DFT results

Within r2SCAN meta-GGA, Ca2Sb2O7 (Imma) is found to have a strongest infrared line of 691 cm-1, a strongest infrared line's intensity of 1031 km/mol, a total infrared intensity of 8183 km/mol and a highest polar longitudinal frequency of 809 cm-1.
Within r2SCAN meta-GGA, Ba4Lu6O13 (Iba2) is found to have a strongest infrared line of 267 cm-1, a strongest infrared line's intensity of 1636 km/mol, a total infrared intensity of 16805 km/mol and a highest polar longitudinal frequency of 746 cm-1.